First-principles data

Formula & Symmetry & Theory & Remark & Formation energy per atom [eV per atom] \\
\hline
Zr4MoAl3 & I4/mmm & r2SCAN & - & -0.38 \\
Zr3TiP2S4 & Pm & HSE06+D3(BJ) & - & -1.65 \\
MgYPdGa & F-43m & PBEsol & - & -0.64 \\
MgSnTeO6 & P312 & PBEsol & - & -1.65 \\
Sn2Pb2SSe2Te & Pmm2 & HSE06 & - & -0.43 \\
YScAl4 & F-43m & PBEsol & - & -0.52 \\
β-RbCuC2 & - & MACE-MPA-0 (machine-learned potential) & - & 0.21 \\
Tl2HSI & P4mm & r2SCAN+SOC & - & -0.45 \\
AuGaO2 & R-3m & PBEsol & - & -1.22 \\
Ni2Cd3 & P-3m1 & RPA@r2SCAN & - & 0.04 \\
W3B2 & P4/mbm & PBEsol & - & -0.32 \\
SrCdOTe & Cmc21 & HSE06 & - & -1.58 \\
InAlO3 & R-3 & r2SCAN+D3(BJ)-ATM & - & -2.56 \\
YVSe4 & I41/a & rSCAN & doubtful: it includes the strain energy of another functional's geometry & -1.11 \\
LiClF & I4/mmm & PBEsol+D3(BJ) & - & -2.01 \\
Zr3Ta3SiAs2 & P-62m & SevenNet-0 (machine-learned potential) & - & -0.75 \\
gallium dibromide & C2/m & TM & doubtful: it includes the strain energy of another functional's geometry & -0.89 \\
BaHfAs2 & P63/mmc & HSE06 & - & -1.24 \\
ordered SnS0.4Se0.6 & R-3m & LDA & - & -0.42 \\
TiPTe & Immm & MS0 & - & -0.78 \\
Y6Sb3TeSe2 & C2/m & OFR2 & - & -1.55 \\
LiFeO3 & R-3 & BEEF-vdW & - & -1.43 \\
HfTaNb & Imma & PBEsol & - & 0.07 \\
Zr2Ti2Ru & R-3m & r2SCAN+rVV10 & - & -0.34 \\